harmonic transition-state theory on RPBE//rev-vdW-DF2 predicts that the reaction HI* + F* → HF* + I* on Ru(0001) (remark: a lower minimum lies just before the saddle) has a log10 k_fwd (s⁻¹ per site, unit coverages) at 200 °C of 13.0, a log10 k_fwd (s⁻¹ per site, unit coverages) at 300 °C of 13.0 and a log10 k_fwd (s⁻¹ per site, unit coverages) at 400 °C of 12.9. harmonic transition-state theory on optB88-vdW//rev-vdW-DF2 gives the surface reaction MoO(C6H6)_ads → MoO_ads + C6H6_ads over Mo(110) (remark: the same calculation in rev-vdW-DF2 missed its lab check on barriers; the saddle has no imaginary mode on a rigid slab) a log10 k_f(200 °C) in s⁻¹ of 6.6, a log10 k_f(300 °C) in s⁻¹ of 7.7, a log10 k_f(400 °C) in s⁻¹ of 8.4 and a log10 of the reverse reaction rate per site in s⁻¹ at unit coverages and 300 °C of 9.4. harmonic transition-state theory on RPBE//rev-vdW-DF2 predicts that the reaction Rh(acac)(CO)* → Rh(acac)* + CO* on Rh(111) (acac: acetylacetonate) has a log10 k_f(200 °C) in s⁻¹ of 8.9, a log10 k_f(300 °C) in s⁻¹ of 9.7, a log10 k_f(400 °C) in s⁻¹ of 10.2 and a log10 of the reverse reaction rate per site in s⁻¹ at unit coverages and 300 °C of 11.6. harmonic transition-state theory on optB88-vdW//rev-vdW-DF2 gives the dissociation of SiH4* into SiH3* and H* on the Si-terminated C54 TiSi2(111) surface precovered with 17.6 Ti atoms/nm² (slab cell with a surface area of 1.36 nm²) (remark: the same calculation in rev-vdW-DF2 missed its lab check on clean surfaces' barriers; an adsorbed state may be short-lived; it may split as it lands; the program warned about an electronic state; the saddle is mainly another motion than the bond's breaking) a log10 k_f(200 °C) in s⁻¹ of 12.0, a log10 k_f(300 °C) in s⁻¹ of 12.0 and a log10 k_f(400 °C) in s⁻¹ of 12.0. harmonic transition-state theory on r2SCAN+rVV10//rev-vdW-DF2 predicts that the reaction CoCp2* + O* → Co(cyclo[CCHCHCHCH])(Cp)* + OH* on Co(0001) (remark: the same calculation in rev-vdW-DF2 missed its lab check on barriers) has a log10 k_fwd (s⁻¹ per site, unit coverages) at 200 °C of 8.2, a log10 k_fwd (s⁻¹ per site, unit coverages) at 300 °C of 8.9 and a log10 k_fwd (s⁻¹ per site, unit coverages) at 400 °C of 9.4. harmonic transition-state theory on r2SCAN+rVV10//rev-vdW-DF2 predicts that the reaction Ti(CH3CH(CH3)O)4* → Ti(CH3CH(CH3)O)3(CH3C(CH3)O)* + H* on Al-terminated Al3Ti(110) precovered with 5.9 CH3 per nm² (1.87 nm² cell) (remark: the same calculation in rev-vdW-DF2 missed its lab check on clean surfaces' barriers; an adsorbed state may be short-lived; the barrier may be too low, as DFT didn't follow the whole path; may be too fast, as any rise to the separated fragments isn't counted) has a log10 k_f(200 °C) in s⁻¹ of -5.5, a log10 k_f(300 °C) in s⁻¹ of -3.2 and a log10 k_f(400 °C) in s⁻¹ of -1.7. harmonic transition-state theory on r2SCAN+rVV10//rev-vdW-DF2 gives the loss of one N atom from adsorbed NCH2CHN to the Al/Ni-terminated NiAl(110) surface, leaving CH2CHN* and N* (remark: the same calculation in rev-vdW-DF2 missed its lab check on barriers) a log10 k_f(200 °C) in s⁻¹ of -1.4, a log10 k_f(300 °C) in s⁻¹ of 1.2, a log10 k_f(400 °C) in s⁻¹ of 3.1 and a log10 of the reverse reaction rate per site in s⁻¹ at unit coverages and 300 °C of 1.1. harmonic transition-state theory on optB88-vdW//rev-vdW-DF2 predicts that the reaction Ir(CH3C(O)CHC(CH2)O)(acac)* → Ir(acac)* + CH3C(O)CHC(CH2)O* on Al/Ir-terminated IrAl(110) (acac: acetylacetonate) (remark: the same calculation in rev-vdW-DF2 missed its lab check on barriers; the barrier may be far too high, as the path may not begin at the reactant's lowest pose; DFT didn't follow the whole path) has a log10 k_f(200 °C) in s⁻¹ of -3.4, a log10 k_f(300 °C) in s⁻¹ of -0.6, a log10 k_f(400 °C) in s⁻¹ of 1.5 and a log10 of the reverse reaction rate per site in s⁻¹ at unit coverages and 300 °C of -1.7.